Calculated properties

r2SCAN on HSE06 geometries run on polar orthorhombic HfO2 (#29), Ta substituting for Hf (TaHf), charge -2, spin 1/2, about C1 symmetry, nucleus: Ta with 6 O at 2.06 to 2.37 Å, part of the defect and with the most spin (remark: transition-metal guests' couplings missed their lab check; this charge is never the stable one; the electron may be partly the host's own; the orbital term is left out, and may be large; the isotropic part lacks core polarization; in a test radical the isotropic part was over 25% off the all-electron value) finished: axial ¹⁸¹Ta hyperfine coupling b (A∥ = a + 2b) = 35.7 MHz